Computed values

Task: estimate the DFT (r2SCAN) result for In$_{16}$Fe$_{3}$La$_{4}$ (P4/mmm).
Answer: ΔH$_{f}$ -0.37 eV per atom

Task: estimate the DFT (r2SCAN) result for HgCu$_{2}$Ra$_{2}$Tl$_{2}$O$_{8}$ (I4mm).
Answer: ΔH$_{f}$ -1.25 eV per atom